Computed values

Calculations on an O atom (bonded to 1 Ga and 3 Zn; 3.23 Å from the defect) at an O vacancy holding one H (charge +1; as H on metal; the missing O was bonded to 2 In, 1 Ga and 1 Zn; nearest metals In at 2.0 Å, Zn at 2.1 Å, Ga at 2.2 Å, In at 2.8 Å and Zn at 3.2 Å) in amorphous InGaZnO4 (a-InGaZnO4) with LAK on r²SCAN geometries (remark: such values missed their lab check; a learned potential made the glass) yield a quadrupole coupling C_Q of ¹⁷O of 4.30 MHz.